DFT results

| Crystal | Space group | Case | Functional | Remark | Result |
|---|---|---|---|---|---|
| AuIn2Sn2Sb | R-3m | - | PET-OMat-S (machine-learned potential) | - | V/N 26.7 Å3/atom |
| Ba3ScNb2O9 | P-3m1, trigonal | neutral vacancy on the Ba sublattice (site 2 of 2), 45 atoms per supercell | DFT-PBEsol | doubtful: the average over energy may be far from the value at the Fermi level itself, and can even change the other way | density of states within about 0.4 eV of the Fermi energy 0.147 states/eV per atom |
| Hf3Mn2Ag | P4/mmm, tetragonal | - | PBEsol+DMFT | - | max. long-lived d moment (PM state) 0.315 Bohr magnetons; max. d-shell μ_inst 1.806 Bohr magnetons; mass enhancement m*/m 1.253 |
| Ru2Co3Cu5 | P-6m2, hexagonal | substitutional Pt on the Ru site, Pt doping level: 25% | DFT-PBEsol | - | density of states within about 0.4 eV of the Fermi energy 0.811 states/eV per atom; spin polarization P close to the Fermi level -19.22 %; largest on-site spin moment 1.762 Bohr magnetons |
| RbNaS | P4/nmm | Cd substituting for Na, 1 in 8 | DFT-PBEsol | - | ΔE_sub 1.86 eV |
| keatite (silicon(IV) oxide) | - | substitutional Al on the Si site (site 1 of 2), 1 out of 12 | DFT-PBEsol | - | total spin magnetic moment of the cell 1 Bohr magnetons; largest on-site spin moment 0.136 Bohr magnetons |
| Ba3Au2Zn2As4 | P-3m1, trigonal | substitutional Cd on the Au site, 1 out of 6 | DFT-PBEsol | doubtful: the moment doesn't fit the electron count, so bands are partly filled on this k-mesh | total spin magnetic moment of the cell 0.556 Bohr magnetons; largest on-site spin moment 0.014 Bohr magnetons |
| (010)-oriented Li3Tl2Br5 surface | C2/m, monoclinic | 8.3 Å thick layer | GAM | - | ionization potential (IP) 6.14 eV |
| GdCuIn | P-62m, hexagonal | - | MACE-MPA-0 (machine-learned potential) | - | V/N 22.0 Å3/atom |
| Ca3Pt2In3 | P-62m | (10-10) surface, 19.1 Å film | DFT-HSE06 | - | work function Φ 2.88 eV |
| SrMg2Sn2 | P4/nmm, tetragonal | - | MS-PBEl | - | calculated band-gap energy 0.00 eV |
| TiTa2Ge6 | C222 | - | SOGGA | doubtful: it includes the strain energy of another functional's geometry | formation enthalpy -0.47 eV/atom |
| La3Rh2NiSn3 | P-62m | (10-10) surface, 6.5 Å film | DFT-HSE06 | - | calculated band-gap energy 0.00 eV |
| (11-20)-oriented CaSb surface | R3m, rhombohedral | 9.7 Å thick layer | DFT-r2SCAN | - | ionization potential (IP) 3.87 eV |
| Zr5Ru4Cu | P4/mmm | (110) surface, 4.6 Å film | DFT-PBEsol | - | surface energy σ 1.96 J/m^2 |
| Cu2AlGaBr8 | C2, monoclinic | - | DFT-r2SCAN | - | threshold energy for strong absorption (10 per micrometer) 4.550 eV; reflectance at 589 nm 12.16 %; index of refraction at 589 nm 2.071; extinction coefficient at 589 nm 0.001; index of refraction at 193 nm 2.213; extinction coefficient at 193 nm 0.446 |
| PtAl | - | (110) film, about 9 Å thick, with In for the outermost Al | DFT (LDA) | - | work function Φ 4.31 eV |
| (11-20)-oriented Cd4ZnS4Se surface | R3m, rhombohedral | 8.2 Å thick layer | DFT-HSE06 | - | electron affinity χ 3.89 eV |
| Sr8PtBi5 | I-4, tetragonal | neutral Bi-on-Sr antisite defect (3-fold site), 28 atoms per supercell | r²SCAN+D3(BJ) | - | density of states within about 0.4 eV of the Fermi energy 0.453 states/eV per atom |
| distrontium stannate | Cmce, orthorhombic | substitutional vanadium on the Sr site, V doping level: 8.33% | DFT-PBEsol | doubtful: two programs disagree under PBEsol | largest on-site spin moment 1.917 Bohr magnetons |
| tetragonal SrCuO2 | - | substitutional Pb on the Sr site, 1 out of 8 | PBEsol+DMFT | - | max. long-lived d moment (PM state) 0.154 Bohr magnetons; max. d-shell μ_inst 0.753 Bohr magnetons |
| Mg2C | Fm-3m | (111) surface, 12.5 Å film | DFT-HSE06 | - | calculated band-gap energy 1.37 eV |
| YCuSTe | P2_1/c, monoclinic | - | PET-MAD-S 1.6+D3(BJ) (machine-learned potential) | - | G_Hill 27.01 GPa; modulus of elasticity (Hill average) 71.95 GPa; Poisson's ratio νH in the Hill approximation 0.332; longitudinal wave speed cL in a polycrystal 4.193 km/s; shear sound speed (polycrystalline) 2.103 km/s; Debye temperature ΘD from the average sound velocity 253.7 K |
| CoAg3Cu2 | P3m1, trigonal | - | DFT-PBEsol | - | stiffness matrix element C13 94.94 GPa; stiffness matrix element C33 223.5 GPa; stiffness matrix element C44 38.61 GPa; largest on-site spin moment 1.711 Bohr magnetons; Poisson's ratio νH in the Hill approximation 0.355; longitudinal wave speed cL in a polycrystal 4.527 km/s |